a-Ga-Zn-O (cation ratio Ga:Zn = 1:5), Zn atom (bonded to 4 O; 2.46 Å from the defect) at an O vacancy holding two H (charge +2; as one H on metal and a hydroxyl; the missing O was bonded to 1 Ga and 3 Zn; nearest metals Ga at 1.7 Å, Zn at 2.1 Å, Zn at 2.1 Å, Zn at 2.3 Å and Zn at 3.4 Å)
functional: r2SCAN meta-GGA
remark: not checked against measurements; a learned potential made the glass; without the cell's charged background, about 0.2 eV higher per unit of positive charge; with the core hole its sign may differ
ΔEB(Zn 1s, initial state) with respect to the pristine-film Zn average: 0.28 eV
initial-state ΔBE(Zn 1s) vs. the same atom without the defect: -0.14 eV

KNbO3 with the perovskite structure, (111) film at +2% biaxial strain, space group Cm, pseudocubic axes a ≤ b ≤ c
functional: r2SCAN+rVV10
remark: not checked against measurements
lattice parameter along the a axis: 4.041 angstrom
unit cell parameter b: 4.050 angstrom
lattice parameter c: 4.050 angstrom
V/f.u.: 66.24 Å3
average bond angle at anions shared by neighboring octahedra: 170.2 degrees
greatest deviation of any interaxial angle from 90°: 1.2 degrees

tantalum carbide (TaC) (Fm-3m), sodium replacing tantalum (NaTa), rich limits set by the pure elements or spontaneous vacancies, ignoring other compounds
functional: r2SCAN meta-GGA
remark: not checked against measurements
solution energy of Na under Ta-rich conditions, relative to bulk Na: 1.95 eV
solution energy of Na under C-rich conditions, relative to bulk Na: 1.32 eV

h-boron nitride, oxygen-oxygen pair (ON–ON), at the measured lattice, charge -1, spin 1/2, about C1 symmetry, nucleus: B with 1 O at 1.41 Å, 1 N at 1.58 Å and 1 B at 1.63 Å, with the most spin
functional: HSE06 hybrid DFT
Voronoi atomic spin population ρ: 0.298 electrons
site-projected net spin of s character (PAW sphere): 0.010 electrons
p-orbital spin population in the atom's PAW sphere: 0.146 electrons

α-cristobalite SiO2(101) with 4.9 single silanols per nm², etch step (*O)SiF3 + HCl(g) + NH3(g) → *OH + NH3(g) + SiClF3(g) (HCl breaking the last Si-O back bond, with NH3 as the proton's relay; once the site has reacted with 2 HF), 1.63 nm² cell
functional: HSE06-D3(BJ)//r2SCAN+rVV10 with a ωB97M-V cluster correction
remark: r2SCAN+rVV10 missed its lab check on barriers; a better way to the gas may need less; a higher saddle may lie on the way; a proton is already shared or passed in the adsorbed state; the saddle covers only a later part of the step
overall activation energy (maximum energy rise from any state to any later state, desorption included): 2.49 eV

amorphous In-Zn oxide (In:Zn = 1:5), O atom (neighbours Zn at 1.91 Å (which has 3 O), Zn at 1.93 Å (4 O), Zn at 2.02 Å (4 O), Zn at 2.03 Å (4 O)), defect-free, quenched sample 4, 1 eV broadening, energy scale calibrated to ZnO's measured peak
functional: r2SCAN with a full core hole
remark: not checked against measurements; a learned potential made the glass
O K-edge absorption cross section at the 1st of 2 peaks: 0.89 Mb
σ_abs at O K-edge peak 2 of 2: 0.87 Mb

diamond cubic silicon (Fd-3m), silicon-bismuth pair (Si_i–Bi_Si), net spin 1 μB at charge +2 and 0 μB at charge +1, in a metastable form at charge +2
functional: HSE06 hybrid DFT
remark: one charge is never the lowest (negative U); the pair isn't bound at some charges; such energies were too low in their lab check
vertical photoluminescence energy for electron capture at charge +2: 0.55 eV
Franck-Condon photoionization energy for hole release from charge +2: 0.59 eV

amorphous Si2N2O terminated with 1.7 NH2, 3.4 OH and 3.4 NH per nm², intact adsorbed BCl3, coverage 0.85 per nm²
functional: r2SCAN on r2SCAN+rVV10 geometries
remark: one small patch, and a learned potential made the glass; the surface is metastable, as it has a lower form; a bond of the surface opens
ΔE_vac relative to the adsorbate-free surface: 1.19 eV

wurtzite AlN (P63mc), Ga on Al's site next to Li on Al's site, charge -1, spin 1/2, about Cs symmetry, nucleus: Al with 4 N at 1.87 to 1.91 Å, 1.88 Å from the atom with the most spin, mean of 2 alike
functional: HSE06 hybrid DFT
remark: the isotropic part lacks core polarization
²⁷Al isotropic hyperfine coupling constant: -27.3 MHz
²⁷Al anisotropic hyperfine constant b (A∥ = a + 2b): 1.07 MHz

V_C near the interface of SiO2 on the 4H polytype of SiC, (1-100) face, 5.6 Å into the 4H-SiC from interface 1, at a site bonded to 4 Si
functional: HSE06 hybrid DFT
remark: one site in one model; this method missed its lab check; includes rebonding
Franck-Condon relaxation energy in charge state -2 after the vertical transition from -1: 0.64 eV
optical transition level for charge -2 → -1 above EV of 4H-SiC: 2.26 eV
Franck-Condon relaxation energy in charge state -1 after the vertical transition from -2: 0.48 eV
configuration coordinate displacement ΔQ for the -1/-2 transition: 2.6 amu^½ Å

adlayer of N(CH3)2 on the Al termination of Ni2Al3(10-11), 1.21 nm² cell
functional: RPBE//rev-vdW-DF2
remark: not checked against measurements
adlayer formation energy per adsorbate at 5.8 nm⁻², from CH4(g), NH3(g) and H2(g): 2.60 eV

interfacial Mg at coincident Ru(0001)/3C-SiC(111) (Si-terminated), most stable site, one solute atom per 0.76 nm², matched at 4:3 surface cells, rotated by 30°, SiC strained by 1.4% and 1.4%
functional: r2SCAN meta-GGA
remark: an idealized interface, with no sites tried inside the SiC
closest Mg-C separation at the solute atom: 2.55 angstrom
closest Mg-Ru separation at the solute atom: 2.69 angstrom
closest Mg-Si separation at the solute atom: 2.76 angstrom
q_Bader of the Mg solute: 1.62 e
Voronoi volume of the Mg solute: 14.9 Å3